## reaction Ru(C6H6)(chd)* → Ru(cyclo[CCHCHCHCHCH])(chd)* + H* on Ru(0001) precovered with 3.8 CO per nm², 1.59 nm² cell, chd: 1,3-cyclohexadiene
harmonic transition-state theory on r2SCAN+rVV10//rev-vdW-DF2 results
remark: the same calculation in rev-vdW-DF2 missed its lab check on clean surfaces' barriers
log₁₀ of the forward rate constant k_f (s⁻¹) at 200 °C: 3.7
log₁₀ of the forward rate constant k_f (s⁻¹) at 300 °C: 5.4
log₁₀ of the forward rate constant k_f (s⁻¹) at 400 °C: 6.6
log10 of the site-normalized backward rate constant in s⁻¹ at unit coverages, 300 °C: -16.3